Calculations on the (0 1 0) facet of titanium orthosilicate [Cmmm, no. 65] (6.2 Å film) with LDA yield a mean distance to the nearest neighbour of 1.769 Å, a distance between the film's outermost nuclei of 5.653 Å and a shortest distance between two atoms of 1.673 Å. Calculations on the (1 1 0) facet of CsCl-type CoFe (8.0 Å film) with PBE yield a mean distance to the nearest neighbour of 2.418 Å, a distance between the film's outermost nuclei of 6.080 Å and a shortest distance between two atoms of 2.369 Å. With PBE, we obtain for the (010) surface of CoNiGeSi [Pmn21] (15.9 Å film) a mean distance to the nearest neighbour of 2.315 Å, a distance between the film's outermost nuclei of 15.17 Å and a shortest distance between two atoms of 2.263 Å. Calculations on the (110) surface of LaIrP [I41md] (8.7 Å film) with r²SCAN yield a mean distance to the nearest neighbour of 2.541 Å, a distance between the film's outermost nuclei of 7.149 Å and a shortest distance between two atoms of 2.256 Å. With PBE, we obtain for the (0 1 0) facet of ordered In0.2Ga0.8As0.6Sb0.4 [Imm2, no. 44] (8.5 Å film) a mean distance to the nearest neighbour of 2.553 Å, a distance between the film's outermost nuclei of 7.277 Å and a shortest distance between two atoms of 2.460 Å. With PBE, we obtain for the (1 0 0) facet of intermetallic LiSc2Ga2 [P4/mbm, no. 127] (13.7 Å film) a mean distance to the nearest neighbour of 2.724 Å, a distance between the film's outermost nuclei of 12.41 Å and a shortest distance between two atoms of 2.657 Å. With PBEsol, we obtain for the (1 1 0) facet of L10 FeNi (8.8 Å film) a mean distance to the nearest neighbour of 2.439 Å, a distance between the film's outermost nuclei of 6.960 Å and a shortest distance between two atoms of 2.423 Å. With PBE, we obtain for the (1 1 0) facet of rock salt scandium phosphide (11.3 Å film) a mean distance to the nearest neighbour of 2.602 Å, a distance between the film's outermost nuclei of 9.599 Å and a shortest distance between two atoms of 2.525 Å.